orthorhombic Nb12IrPt3 (Pmmm, #47)
functional: r²SCAN
field gradient Vzz (Ir): 0.39 ×10²¹ V/m²
field gradient's asymmetry (Ir): 0.44
quadrupole coupling size (Ir): 7.78 MHz
highest NQR line (Ir): 4.02 MHz

orthorhombic RbHgNpTe3 (Cmcm, #63)
functional: r²SCAN+rVV10
field gradient Vzz (Hg): -13.9 ×10²¹ V/m²
field gradient's asymmetry (Hg): 0.51

hexagonal TiAuZn (P-6m2, #187)
functional: r²SCAN
field gradient Vzz (Au): 20.7 ×10²¹ V/m²
field gradient's asymmetry (Au): 0.01

monoclinic Rb2AuCdO (P2_1/m, #11)
functional: r²SCAN+rVV10
field gradient Vzz (Au): -33.1 ×10²¹ V/m²
field gradient's asymmetry (Au): 0.36
quadrupole coupling size (Au): 438 MHz
highest NQR line (Au): 224 MHz